{"formula": "thermal ALD of Mo on Mo(110) using MoOF4 and HCHO", "case": "doses: 10 Pa for 2 s then 100 Pa for 10 s, with 5 s purges", "xc": "a mean-field microkinetic model on optB88-vdW//rev-vdW-DF2 (worse than guessing on published processes)", "remark": "this model missed its lab check; saturation is unsure, as dense layers rebuild the surface; no growth of Mo, with solid C favoured; that may be false, as this functional puts deposition too far uphill", "net areal density of Mo atoms added per cycle at 100 °C [atoms/nm²]": 0.00, "net areal density of Mo atoms added per cycle at 200 °C [atoms/nm²]": 0.00, "net areal density of Mo atoms added per cycle at 300 °C [atoms/nm²]": 0.00}